Computed values

monoclinic HfO₂, Lu substitutional on Hf adjacent to a Si substitutional on Hf (Lu_Hf–Si_Hf), global-minimum configuration found for each charge state / r2SCAN (remark: not checked against measurements) / lowest principal value of the elastic dipole (positive if it expands the crystal) (charge -1, Fermi level at the valence band top) -9.5 eV / middle principal value of the elastic dipole (positive if it expands the crystal) (charge -1, Fermi level at the valence band top) 9.4 eV / highest principal value of the elastic dipole (positive if it expands the crystal) (charge -1, Fermi level at the valence band top) 13.9 eV